compound, case, method, E_ZPE [eV]
gaseous Mg(vinyl)2⁺, "doublet, cation of: divinylmagnesium", ωB97X-D3(BJ), 2.180
gaseous W(NtBu)(NMe2)2⁻, "doublet, anion of: (tert-butylimido)bis(dimethylamido)tungsten", ωB97X-D3(BJ), 7.838
gaseous Sn(OMe)4, name: tetramethoxotin, ωB97X-D3(BJ), 4.554
gaseous Ga(vinyl)3⁺, "doublet, cation of: trivinylgallium", ωB97X-D3(BJ), 3.368